| Crystal | Theory | Remark | Result |
|---|---|---|---|
| I4/mmm Ba2ZrO4(110) on P-4m2 InGaSb2(100) [zincblende (110)], fit 2 | r2SCAN+rVV10 with HSE06 band edges | - | barrier height for holes going from Ba2ZrO4 to InGaSb2 -2.79 eV; barrier height for electrons going from InGaSb2 to Ba2ZrO4 1.71 eV |
| P42/nmc ZrO2(001) on Pbca HfO2(010) | r2SCAN+rVV10 with HSE06 band edges | - | barrier height for holes going from ZrO2 to HfO2 -0.211 eV; barrier height for electrons going from HfO2 to ZrO2 -0.528 eV |
| cubic SiGe(110) on a cubic Tl2PtCl6(110) substrate | r2SCAN+rVV10 with HSE06 band edges | - | barrier height for holes going from SiGe to Tl2PtCl6 2.22 eV; barrier height for electrons going from Tl2PtCl6 to SiGe 0.669 eV |
| TiO2(100) [P4_2/mnm] on a tetragonal SnO2(110) substrate, fit 2 | r2SCAN+rVV10 with HSE06 band edges | - | barrier height for holes going from TiO2 to SnO2 0.706 eV; barrier height for electrons going from SnO2 to TiO2 1.23 eV |
| enargite-type Cu3PSe4(010) on a trigonal Ho2O2Se(0001) substrate | r2SCAN+rVV10 with HSE06 band edges | 4f levels left out | barrier height for holes going from Cu3PSe4 to Ho2O2Se 0.356 eV; barrier height for electrons going from Ho2O2Se to Cu3PSe4 -1.53 eV |
| P212121 BaSiO3(001) on P63/mmc MoS2(0001) | r2SCAN+rVV10 with HSE06 band edges | - | barrier height for holes going from BaSiO3 to MoS2 -1.20 eV; barrier height for electrons going from MoS2 to BaSiO3 3.81 eV |
| zinc-blende ZnTe(110) on a cubic ZrO2(110) substrate | r2SCAN+rVV10 with HSE06 band edges | - | barrier height for holes going from ZnTe to ZrO2 2.58 eV; barrier height for electrons going from ZrO2 to ZnTe -0.383 eV |
| β-BaO2H2(001) on a hexagonal PbI2(0001) [4H polytype] substrate, fit 2 | r2SCAN+rVV10 with HSE06 band edges | - | barrier height for holes going from BaO2H2 to PbI2 0.587 eV; barrier height for electrons going from PbI2 to BaO2H2 4.87 eV |